| Crystal | Symmetry | Case | Functional | Remark | Formation energy [eV] |
|---|---|---|---|---|---|
| BiHgRbBr6 | No. 149 | neutral Ar interstitial, 27-site supercell, all Δμ = 0 relative to the elemental phases | r2SCAN | doubtful: it includes the strain energy of another functional's geometry | 0.38 |
| MgAu2O4 | C2/c | neutral Mg vacancy, 28-atom cell, from the pure elements | PET-OMat-S (machine-learned potential) | - | 7.38 |
| CuAlSnSe4 | Imma | neutral Sn-on-Cu antisite, 28-atom cell, from the pure elements | PBEsol | - | 1.20 |
| Fe2CaSiP | No. 107 | neutral Si vacancy, 25-site supercell, all Δμ = 0 relative to the elemental phases | r2SCAN | doubtful: the cells may be in different spin or electronic states, so their differences needn't come from the stated change | 1.43 |
| AuLa2Ge | No. 11 | neutral La-on-Au antisite defect, 32-site supercell, all Δμ = 0 relative to the elemental phases | r2SCAN | - | 1.95 |
| MnSrCs2Br6 | No. 164 | neutral native Sr interstitial, 30-site supercell, all Δμ = 0 relative to the elemental phases | PBEsol | - | 0.51 |
| TiHfSe3Te | No. 6 | neutral Se vacancy (site 1 of 3), 24-site supercell, all Δμ = 0 relative to the elemental phases | optB88-vdW | doubtful: it includes the strain energy of another functional's geometry | 3.05 |
| GaRbPH | No. 156 | neutral H vacancy, 36-site supercell, all Δμ = 0 relative to the elemental phases | AM05 | doubtful: it includes the strain energy of another functional's geometry | 0.91 |
| Sr6CSeCl6 | P4/mmm | neutral Cl vacancy (site 1 of 3), 28-atom cell, from the pure elements | PBEsol | - | 4.49 |
| Pt3Cu8 | C2/m | neutral C interstitial, 33-atom cell, Pt-rich | HSE06 | doubtful: it includes the strain energy of another functional's geometry | 2.84 |
| Rh4La2Ge3Si | No. 115 | neutral La vacancy, 30-site supercell, all Δμ = 0 relative to the elemental phases | PET-OMAD-S (machine-learned potential) | - | 3.91 |
| ordered InAs0.25Sb0.75 | No. 6 | neutral native Sb interstitial, 32-site supercell, all Δμ = 0 relative to the elemental phases | HSE06 | doubtful: it includes the strain energy of another functional's geometry | 2.27 |